According to r2SCAN, Ir₂Os₂Ni in I4/mmm, tetragonal has a modulus of rigidity (G) of 199 GPa and an elastic modulus of 501 GPa. According to r²SCAN+rVV10, TcLa₂O₄ in I4/mmm, tetragonal (element: O) has an average binding energy of interstitial O of 2.34 eV per atom, a volume expansion upon O insertion of 14.9 % and an energy of the O-filled structure relative to competing phases of 40 meV/atom.